HfTiN (space group P3m1) | PET-OMat-S (machine-learned potential) | volume 14.1 Å³/atom
ordered PbS₀.₈Te₀.₂ (space group No. 166) | PBE0 | volume 28.1 Å³/atom